Simulation summary

an O vacancy near the interface of GeO2 on Ge(001), 4.9 Å into the amorphous GeO2 from interface 2, at a site bonded to 2 Ge
functional: r2SCAN meta-GGA
remark: one site in one model; one charge is only metastable; not converged with the cell's size; the same calculation in HSE06 missed its lab check
E(+2/+1) − EV, with EV of Ge: -0.28 eV
E(+2/0) − EV, with EV of Ge: -0.29 eV
E(+1/0) − EV, with EV of Ge: -0.30 eV

Ge dangling bond (backed by two Ge and one O) with P in place of the Ge near the interface of Al2O3 on Ge(001), 0.8 Å deep in Ge, interface 1, top Al2O3/Ge(001) interface
functional: HISS
remark: one site in one model; a metastable level in HSE06; the same calculation in HSE06 missed its lab check
E(-1/-2) − EV, with EV of Ge: 0.70 eV